Compound	Space group	Theory	Result
TiMo2S6	No. 162	r2SCAN+rVV10	crystal density 4.393 g/cm^3; average nearest-neighbor distance 2.407 Å; unit cell dimension a 5.660 Å; c lattice constant 5.887 Å; Mo-site bond length averaged over the 6 nearest neighbours 2.422 Å
Pt3Cu3Ga2	Pmmm	BEEF-vdW	average volume per atom 14.3 Å^3/atom